## monoclinic BaZn2Pb3S6 in C2/m
DFT-HSE06 results
computed min. direct gap: 1.567 eV

## Sr2ZnSe2F2 in P-4m2, on the lattice of Sr2ZnTe2F2
RS-DDH results
computed min. direct gap: 2.907 eV

## CsInSe2 in C2/c
mTASK results
computed min. direct gap: 4.016 eV

## rhombohedral K2TlAsCl6 in R3, +1.6% equibiaxial strain in (11-20)
DFT-PBEsol results
computed min. direct gap: 2.056 eV

## GeSi5 in I-4m2, at 2 GPa
DFT-HSE06 results
computed min. direct gap: 1.165 eV

## Cd3Hg2STe4 in R3m
DFT-HSE06 results
computed min. direct gap: 0.593 eV

## monoclinic PtSeSO8 in Cm, +1.6% biaxial strain in (010), no Poisson relaxation
HISS results
computed min. direct gap: 4.616 eV

## rhombohedral InAlN2 in R-3m, -0.8% equibiaxial strain in (11-20)
DFT (LDA) results
computed min. direct gap: 2.195 eV
observed: Al0.5In0.5N (alloy, wurtzite, P63mc): optical gap = 2.56 eV (film, sputtered on sapphire, degenerate n-type 10^20-10^21 cm-3, Burstein-Moss shifted)

## tetragonal BaCaTiSe4 in P4/nbm
r2SCAN+SOC results
computed min. direct gap: 2.150 eV

## trigonal ZrSn2S4Se2 in P3m1, +1.5% strain applied along the [11-20] axis
HSE06+D3(BJ) results
computed min. direct gap: 1.857 eV
total energy per atom referenced to zero strain: 1.920 meV per atom
stress along the uniaxial loading direction (positive for tension): 1.796 GPa

## BaCaAg2Te2F2 in P4mm, on the lattice of BaSrAg2Te2F2
DFT-HSE06 results
computed min. direct gap: 2.067 eV

## tetragonal Rb2AuH5 in I4mm, +2.4% equibiaxial strain in (001)
DFT-PBEsol results
computed min. direct gap: 1.677 eV

## orthorhombic Al3NPAs in Imm2, under an applied pressure of 5 GPa
r2SCAN0 results
computed min. direct gap: 2.248 eV

## monoclinic BaAg2TiF8 in P2/m, +0.75% equibiaxial strain in (100)
DFT-HSE06 results
computed min. direct gap: 3.870 eV

## CuAgGa2Br8 in C2, at 1.5 GPa
MS-PBEl results
computed min. direct gap: 2.110 eV

## Cs2NaTa3O9 in P-3m1
r2SCAN-L results
computed min. direct gap: 2.241 eV